Al2MgO4 (P2/c) was studied in TASK, where its calculated difference between the minimum direct gap and the fundamental gap with the TASK functional equals 0.00 eV.

AlCoGeO5 (P-1) was studied in TASK, where its calculated difference between the minimum direct gap and the fundamental gap with the TASK functional equals 0.15 eV.

Within TASK, orthorhombic perovskite AlScO3 is found to have a calculated difference between the minimum direct gap and the fundamental gap with the TASK functional of 0.17 eV.

Within TASK, CoLuO3 perovskite (Pnma) is found to have a calculated difference between the minimum direct gap and the fundamental gap with the TASK functional of 0.00 eV.

Within TASK, β-B6O is found to have a calculated difference between the minimum direct gap and the fundamental gap with the TASK functional of 0.22 eV.

pyrochlore Pt2Y2O7 was studied in TASK, where its calculated difference between the minimum direct gap and the fundamental gap with the TASK functional equals 0.37 eV.

Within TASK, WMgSrBaO6 (F-43m) is found to have a calculated difference between the minimum direct gap and the fundamental gap with the TASK functional of 0.06 eV.

orthorhombic perovskite YLaO3 was studied in TASK, where its calculated difference between the minimum direct gap and the fundamental gap with the TASK functional equals 0.06 eV.